Simulation summary

Calculations on SnSi2C3 [P3m1, #156] with PBE yield a formation enthalpy of 0.23 eV per atom.
Calculations on PbTiO2Se [Pmm2, #25] with rev-vdW-DF2 yield a formation enthalpy of -1.81 eV per atom.
With LDA, we obtain for ordered GeS0.375Se0.625 [P2/m, #10] a formation enthalpy of -0.30 eV per atom.
With PBE, we obtain for TiMo [Pm-3m] a formation enthalpy of -0.03 eV per atom.
With LDA, we obtain for LiLaVAs2 [Pmmm, #47] (spins ferromagnetic) a formation enthalpy of -0.69 eV per atom.
Calculations on Pb2MgIrO6 [Fm-3m] with LAK (remark: doubtful: it includes the strain energy of another functional's geometry) yield a formation enthalpy of -1.52 eV per atom.
With PET-OMat-S (machine-learned potential), we obtain for AuBe5-type ZrCu5 a formation enthalpy of -0.13 eV per atom.
Calculations on ordered Mg0.5Zn0.5O [R-3m, #166] with PBE+D3(BJ) yield a formation enthalpy of -2.07 eV per atom.